Simulation summary

At the RPBE on r²SCAN geometries level, Sc substituting for Al at the unstable stacking fault for [001] slip on the (110) plane of RuAl [#221] (remark: not checked against measurements; the straight path's top, though a path that relaxes sideways is lower) shows a segregation energy (on the site nearest the fault plane, negative if bound) of 0.031 eV and a segregation energy (on the lowest site near the fault, negative if bound) of -0.099 eV. At the PBEsol on r²SCAN geometries level, Ga substituting for Re at the I2 intrinsic stacking fault on (0001) in Re [#194] (remark: not checked against measurements; the reference site may not be converged) shows a segregation energy (on the site nearest the fault plane, negative if bound) of 0.156 eV and a segregation energy (on the lowest site near the fault, negative if bound) of -0.007 eV. According to PBEsol on rescaled r²SCAN geometries (VASP), Mg on Ga's site at the extrinsic stacking fault on (111) in GaAs [F-43m] (charge -1) (remark: not checked against measurements; uncertain by about 0.005 eV from the potential step across the fault) has a segregation energy (on the site nearest the fault plane, negative if bound, from the side of the polar fault on which the guest's energy is lower) of -0.012 eV and a segregation energy (on the lowest site near the fault, negative if bound, from the side of the polar fault on which the guest's energy is lower) of -0.022 eV. At the PBEsol on r²SCAN geometries level, Sb solute atom at an Cu lattice site, coherent TB on (111), in Cu [#225] (remark: not checked against measurements) shows a segregation energy (on the site nearest the fault plane, negative if bound) of -0.079 eV. According to PBEsol on r²SCAN geometries, Os on Mo's site at the top of the slip by 1/2[1-11] on (110) in Mo [Im-3m] (remark: not checked against measurements) has a segregation energy (on the site nearest the fault plane, negative if bound) of -0.444 eV. At the HSE06 on r²SCAN geometries level, Mg substituting for Ga at the I1 intrinsic stacking fault on (0001) in GaN [#186] (charge state -1) (remark: not checked against measurements) shows a segregation energy (on the site nearest the fault plane, negative if bound, from the side of the polar fault on which the guest's energy is lower) of 0.085 eV and a segregation energy (on the lowest site near the fault, negative if bound, from the side of the polar fault on which the guest's energy is lower) of -0.003 eV. According to r²SCAN, Al_Si at the (001) stacking fault in TiSi<sub>2</sub> [#70] (1/4[110] translation, with b the shortest axis and c the longest) (remark: not checked against measurements) has a segregation energy (on the site nearest the fault plane, negative if bound) of -0.005 eV and a segregation energy (on the lowest site near the fault, negative if bound) of -0.026 eV. At the BEEF-vdW on rescaled rev-vdW-DF2 geometries level, Al/Ni-terminated NiAl(110) with one outermost Al atom replaced by C (C displaced from the lattice site after relaxation) (remark: the same calculation in rev-vdW-DF2 missed its lab check on pure metals; reference state: metastable, as a structure with a displaced host atom lies lower) shows a segregation energy (from the like site 4.2 Å deep, negative if this site is favored) of -0.82 eV. According to PBEsol on r²SCAN geometries, Zr_Si at the ESF on the (111) plane in SiC [#216] (charge state 0) (remark: not checked against measurements) has a segregation energy (on the site nearest the fault plane, negative if bound) of -0.168 eV. According to HSE06 on r²SCAN geometries, Sn substituting for Al at the I2 intrinsic stacking fault on (0001) in AlN [#186] (charge state +1) (remark: not checked against measurements) has a segregation energy (on the site nearest the fault plane, negative if bound, from the side of the polar fault on which the guest's energy is lower) of 0.144 eV and a segregation energy (on the lowest site near the fault, negative if bound, from the side of the polar fault on which the guest's energy is lower) of -0.003 eV. According to PBEsol on rescaled r²SCAN geometries (VASP), Sc substituting for In at an intrinsic stacking fault (ISF) on (111) in InAs [#216] (charge state 0) (remark: not checked against measurements) has a segregation energy (on the site nearest the fault plane, negative if bound) of -0.078 eV. At the r²SCAN level, Ti on Al's site at the intrinsic stacking fault on (111) in AlAs [F-43m] (charge +1) (remark: not checked against measurements) shows a segregation energy (on the site nearest the fault plane, negative if bound, from the side of the polar fault on which the guest's energy is lower) of -0.019 eV. At the r²SCAN (VASP) level, Mg solute atom at an Ga lattice site, coherent TB on (111), in GaP [#216] (rotation-type twin, total supercell charge -1) (remark: not checked against measurements; uncertain by about 0.005 eV from the potential step across the fault) shows a segregation energy (on the site nearest the fault plane, negative if bound, from the side of the polar fault on which the guest's energy is lower) of -0.023 eV. According to PBEsol on rescaled r²SCAN geometries (VASP), B on Si's site at the coherent twin boundary on (111) in Si [Fd-3m] (charge 0, with its carrier, as in a heavily doped crystal) (remark: not checked against measurements) has a segregation energy (on the site nearest the fault plane, negative if bound) of 0.018 eV and a segregation energy (on the lowest site near the fault, negative if bound) of -0.010 eV. At the r²SCAN (VASP) level, Bi substituting for Al at an intrinsic stacking fault (ISF) on (111) in Al [#225] (remark: not checked against measurements) shows a segregation energy (on the site nearest the fault plane, negative if bound) of -0.154 eV. According to PBEsol on r²SCAN geometries, Cd solute atom at an Ru lattice site, coherent TB on (10-11), in Ru [#194] (remark: not checked against measurements) has a segregation energy (on the tighter site in the fault plane, negative if bound) of -0.060 eV and a segregation energy (on the lowest site near the fault, negative if bound) of -0.247 eV.